Simulation summary

[LDA] YCI, two-dimensional crystal, +3% uniaxial strain in its plane, at right angles to a shortest lattice vector: in-plane transverse strain = -0.308 %
[PBEsol] FeTi₂S₂Se₂ [C2/m], at 10 GPa: lattice constant a = 12.16 Å, b = 3.280 Å, c-axis length = 5.646 Å, density = 6.104 g/cm³, average nearest-neighbour interatomic distance = 2.292 Å, shortest bond length from Se to its first coordination sphere = 2.315 Å
[MACE-MPA-0 (machine-learned potential)] Pb2Si3C5 [C2]: volume per atom = 14 Å3/atom
[PET-OMat-S (machine-learned potential)] Sc5In2N7 [C2/m], C2/m order with 38% unlike pairs: E_f = -1.3 eV atom⁻¹
[PBE] Ni₃Ag₂Cu [P3m1]: D(E) averaged from about 0.4 eV below to about 0.4 eV above E_F = 1.046 states/eV per atom, spin polarization near the Fermi level = -55.19 %, highest spin moment of any atom = 0.714 μB
[PBEsol] Si4CSn3 [Pm], at 1 GPa (remark: doubtful: the k-mesh, or the interpolation on it, may be too coarse): D(E) averaged from about 0.2 eV below to about 0.2 eV above E_F = 0.200 states/eV per atom
[PBE] LiZnF3 [Cmcm], at 16 GPa: volume per atom = 9 Å3/atom
[HSE06@PBE] ordered AlSe₀.₅S₀.₅ [P6̄m2]: calculated direct band gap = 3.079 eV
[PBEsol] SrAg2Si2 [I4/mmm], +2% biaxial strain in the (001) plane: wavenumber of the lowest-lying optical phonon at the Brillouin zone centre (negative if imaginary) = 78.29 cm-1
[GFN1-xTB (tight binding)] Ge₃C [P3̄m1]: VRH shear modulus G = 30.37 GPa, aggregate Young's modulus Y (VRH) = 82.64 GPa, single-crystal elastic constant C11 = 133.8 GPa, single-crystal elastic constant C12 = 94.77 GPa, single-crystal elastic constant C13 = 57.57 GPa, single-crystal elastic constant C33 = 203.7 GPa
[MACE-MPA-0 (machine-learned potential)] In₂GaSb₃ [I4̄m2]: K_0 = 44 GPa
[PBEsol] PtFe5 [Cmmm]: magnetization M = 2.3 Bohr magnetons per atom
[r2SCAN] BaAgBi [P6₃/mmc], at 0.5 GPa (remark: without LO-TO splitting): highest phonon wavenumber at q = 0 (without LO–TO splitting) = 125 cm-1
[SevenNet-0 (machine-learned potential)] CoAl [Cm], +2% biaxial strain in the (010) plane: volume per atom = 12 Å3/atom
[LDA] ScAlO₃ [R3̄]: lattice constant a = 4.998 Å, c-axis length = 13.57 Å, density = 4.071 g/cm³, average nearest-neighbour interatomic distance = 1.906 Å [observed: ScAlO3 (perovskite, Pnma): density = 4.28 g/cm³]
[PBEsol] RbPb2I5 [I4/mcm], +2.25% biaxial strain in the (110) plane: volume per atom = 39 Å3/atom
[LDA] CsCl-type CoSi [Pm-3m], +3.6% biaxial strain in the (111) plane: D(E) averaged from about 0.2 eV below to about 0.2 eV above E_F = 0.865 states/eV per atom, avg. Fermi velocity v_F = 2.478 10⁵ m/s, spin polarization near the Fermi level = -55.44 %, highest spin moment of any atom = 0.496 μB, strain energy E_s = 25.69 meV atom⁻¹, mean biaxial stress (tension positive) = 11.13 GPa
[PET-OMat-S (machine-learned potential)] ordered GeSe₀.₄Te₀.₆ [R3̄m], at 1.5 GPa: volume per atom = 25 Å3/atom
[PBEsol+U] Cs₃CoBr₅ [I4/mcm], spins alternating (101) planes (remark: doubtful: it includes the strain energy of another functional's geometry): energy relative to the ferromagnetically initialized state = -0.13 meV per Co atom
[r2SCAN] Rh₂Sb [Fm3̄m]: K_0 = 177 GPa
[PBEsol+U] CuSeO₄ [Cmcm], +1.5% uniaxial strain along [100]: magnetization M = 0.2 Bohr magnetons per atom
[SevenNet-l3i5 (machine-learned potential)] Nb2S5 [Cmmm] (remark: doubtful: it relaxed to a cell whose proportions differ from the given one's by over 8%): wavenumber of the lowest-lying optical phonon at the Brillouin zone centre (negative if imaginary) = -130.4 cm-1
[PBE+D3(BJ)] WMoS4 [C2/m], at 1.5 GPa (remark: doubtful): average electron effective mass = 0.54 m0
[PBEsol] MoVC₂ [P3̄m1]: volume per atom = 10 Å3/atom
[PET-OMAD-S (machine-learned potential)] LiIn₃As₂Se₂ [P4̄m2] (remark: without LO-TO splitting): highest phonon wavenumber at q = 0 (without LO–TO splitting) = 344 cm-1
[PET-OMat-S+D3(BJ) (machine-learned potential)] Sr₂PdO₃ [Immm], -1% uniaxial strain along [001]: strain energy E_s = 1.102 meV atom⁻¹, uniaxial stress (tension positive) = -2.387 GPa
[WC] SnGe3Se4 [C2/m], -0.5% biaxial strain in the (001) plane: calculated band gap = 0.0 eV
[PBEsol] LiOsCa₂O₆ [Fm3̄m], at 12 GPa: D(E) averaged from about 0.2 eV below to about 0.2 eV above E_F = 0.364 states/eV per atom
[LDA] ordered NbW₀.₅Mo₀.₅S₃Se, two-dimensional crystal, -0.75% biaxial strain in its plane: D(E) averaged from about 0.2 eV below to about 0.2 eV above E_F = 0.531 states/eV per atom
[PBE] orthorhombic PbCl₂, +1.2% biaxial strain in the (010) plane: calculated band gap = 3.7 eV [observed: unstrained PbCl2 (orthorhombic, Pnma): band gap = 4.88 eV (298 K)]
[PBE] AgCuAl [P3m1]: volume per atom = 15 Å3/atom
[PBE+U] Ba₃V₂IrO₉ [P6₃/mmc]: lattice constant a = 5.774 Å, c-axis length = 13.90 Å